DFT results

[r²SCAN] monoclinic P21/c HfO₂ with 3.12% cation-site Ba doping and 1.56% of O sites vacant for charge compensation, coherent with the (111) plane of the polar phase at +3% biaxial strain, in its own most stable orientation, one SQS supercell (Hf₃₁BaO₆₃) (remark: not checked against measurements): tr(ε^S)/3 (static, relative) = 19.1, clamped out-of-plane static dielectric constant, long axis tilted ~55° and 2-fold axis ~55° from the film normal, the normal lying within the obtuse angle = 19.7, ε∞ (mean) = 4.63, minimum principal static dielectric constant (clamped, constant strain) = 15.5, second-largest principal static permittivity at constant strain = 20.0, largest principal static dielectric constant at fixed strain = 21.8
[r2SCAN+rVV10] tetragonal (P42/nmc) HfO₂ co-doped with 3.12 at.% Ba and 6.25 at.% Nb (cation basis), unstressed, disorder represented by a single Hf₂₉Nb₂BaO₆₄ quasirandom cell (remark: this method missed its lab check; the tetragonal cell is distorted, and is tetragonal only on average): tr(ε^S)/3 (static, relative) = 30.3, minimum principal static dielectric constant (clamped, constant strain) = 22.5, second-largest principal static permittivity at constant strain = 31.6, largest principal static dielectric constant at fixed strain = 36.8